Calculated properties

Calculations on a neutral Mg vacancy in MgPt6Sn (P4/mmm) (32-atom cell) with DFT (r2SCAN) yield an average outward displacement of the defect's nearest neighbors of -0.045 angstrom and a greatest distance moved by any host atom of 0.055 angstrom.
Calculations on a neutral vacancy on the C sublattice (site 5 of 6) in Nb3WV2C6 (Pm) (24 atoms per supercell) with DFT (r2SCAN) yield an average outward displacement of the defect's nearest neighbors of 0.069 angstrom and a greatest distance moved by any host atom of 0.245 angstrom.
Calculations on a neutral Ba-on-Sr antisite in Ba2SrAg2 (P4/mbm) (30 atoms per supercell) with DFT (r2SCAN) yield an average outward displacement of the defect's nearest neighbors of 0.053 angstrom and a greatest distance moved by any host atom of 0.053 angstrom.
With DFT (r2SCAN), we obtain for a neutral vacancy on the Ba sublattice (next to 2 Cu, 2 Ge and 8 Si) in Ba2CuGeSi2 (Fmmm) (24 atoms per supercell) an average outward displacement of the defect's nearest neighbors of 0.032 angstrom and a greatest distance moved by any host atom of 0.124 angstrom.